HSE06 hybrid DFT run on Mg2Pd2In3 (space group C2/m) finished: calculated Eg = 0.0 eV